{"compound": "barium titanium oxide (BaTiO3)", "space_group": "Cmm2", "system": "neutral vacancy on the titanium sublattice (VTi), under +2.4% of biaxial strain in the (110) plane, 30-atom cell", "method": "HSE", "calculated largest energy gap near the Fermi level [eV]": 2.174, "calculated electronic gap between occupied and empty levels [eV]": 0.795, "total spin magnetic moment of the cell [μB]": 4, "highest spin moment of any atom [μB]": 0.586, "expt.": "BaTiO3 (P4mm): band gap 3.2 eV (undoped)"}